DFT results

Ti3Mo3PtAl (R3) by DFT (r2SCAN) => electron-phonon resistivity at 300 K 133 μΩ cm
MgCo3Al2 (P4/mmm, no. 123) by DFT (r2SCAN) => electron-phonon resistivity at 300 K 4 μΩ cm